Simulation summary

crystal; space group; theory; magnetization M [μB/atom]
Ba2CdTaO6; Fm-3m; r²SCAN; 0.00